First-principles data

* InAl₂P₃ (C2/m): r2SCAN (remark: doubtful) mean electron mass 0.24 m_e
* Sr2MgTe3 (P-3m1): TASK mean electron mass 0.37 m_e
* AlZn2SbO6 (R3), on the lattice of ScZn2SbO6: r2SCAN mean electron mass 0.24 m_e
* HgMg4Se2Te3 (R3m), +0.8% uniaxial strain along [11-20]: HSE06 mean electron mass 0.15 m_e
* alpha-O, -3% biaxial strain parallel to (100): LDA mean electron mass 2.19 m_e
* ZrGeO4 (Cm): PBEsol+U mean electron mass 0.60 m_e
* C2H6O2 (P212121): r²SCAN+rVV10 mean electron mass 1.49 m_e
* YBiO₂Se (Cmcm): PBEsol mean electron mass 0.55 m_e
* C2Br4 (P21/c), at 2 GPa: r²SCAN+D3(BJ) mean electron mass 1.26 m_e
* SrPb₄Se₄S (Immm), -2% biaxial strain parallel to (100): PBEsol mean electron mass 0.22 m_e
* TiZrSnS₆ (R3): rev-vdW-DF2 (remark: doubtful: the gap is so narrow that the bands may be inverted) mean electron mass 0.79 m_e
* Cd3Be2Te5 (R3m): r2SCAN mean electron mass 0.14 m_e
* NaAs₃O₄Br₂ (Amm2): LDA mean electron mass 0.37 m_e
* C₁₈H₁₀Cl₂O₂S₂ (P1̄), at p = 4 GPa: LDA (remark: doubtful) mean electron mass 4.26 m_e
* C22H24Te4 (P-1): LDA mean electron mass 4.17 m_e
* KVCl₆ (F4̄3m): AM05 (remark: doubtful) mean electron mass 2.09 m_e
* ScAsS₄ (I4̄): HSE06 (remark: doubtful: it relaxed to a cell whose proportions differ from the given one's by over 8%) mean electron mass 0.80 m_e
* CuAgSbO₃ (Pc): AM05 mean electron mass 1.74 m_e
* CaMnF₆ (Fm3̄m): OFR2 (remark: doubtful) mean electron mass 4.95 m_e
* SrYCuS₂Se (Cmcm): WC mean electron mass 0.73 m_e
* ZrS₂ (P6₃mc), (0001) in-plane biaxial strain of +1%, no out-of-plane cell relaxation: r²SCAN+D3(BJ) mean electron mass 0.75 m_e
* C₂H₆Br₅SeTa (Cmc2₁), -0.8% biaxial strain parallel to (100): r²SCAN+D3(BJ) (remark: doubtful) mean electron mass 3.72 m_e
* Ca6SO2I6 (P-31m): LDA mean electron mass 0.75 m_e
* Mg₂Y₂O₅ (P6₃/mmc): HSE06 mean electron mass 0.44 m_e
* SiO₂ (P2₁2₁2₁), -1% biaxial strain parallel to (001): PBEsol mean electron mass 0.53 m_e; vs measured: SiO2 (amorphous): electron mass = 0.5 m_e (film, tunnelling effective mass, thermally grown thin oxide, Fowler-Nordheim tunnelling)
* spinel ZnGa₂O₄ (Fd3̄m), ε_[001] = -0.8%, uniaxial: r2SCAN mean electron mass 0.26 m_e
* K₃NaNb₄O₁₂ (Im3̄m): GLLB-SC (remark: doubtful) mean electron mass 0.53 m_e
* Li10GeP2S12 (P42mc): HSE12s mean electron mass 0.45 m_e
* PInO3 (Pnma): r2SCAN mean electron mass 1.82 m_e
* Lu2Ge2O5 (P-3m1): r²SCAN+rVV10 mean electron mass 0.38 m_e
* AuCrS₂ (P2/c): HSE06 (remark: not the ground state) mean electron mass 0.31 m_e
* MgLa₂SiS₆ (R3̄): GAM mean electron mass 1.57 m_e